{"formula": "cubic Si", "sg": "Fd-3m", "case": "Mg interstitial at the 90° Shockley partial dislocation, Burgers vector 1/6⟨112⟩, line along ⟨110⟩, glide plane (111), core structure: glide set, with the double-period reconstruction, one defect per 15.4 Å of line", "xc": "dielectric-dependent r2SCAN hybrid on r2SCAN geometries", "remark": "the same calculation in r2SCAN missed its lab check", "binding energy to the dislocation (positive if they attract, Fermi level at mid-gap, charge +1 at the core and +2 in the bulk) [eV]": 0.78}